Simulation summary

W6C5(1 1 0) surface [C2/m, #12] (slab thickness = 13.1 Å) was studied in LDA, where its D(E) averaged from about 0.2 eV below to about 0.2 eV above EF equals 0.407 states/eV per atom.

Within MACE-MPA-0 (machine-learned potential), the (0001) surface of PrH3O3 [P63/m] (3.7 Å film) (remark: doubtful) is found to have a surface formation energy of 0.42 J/m².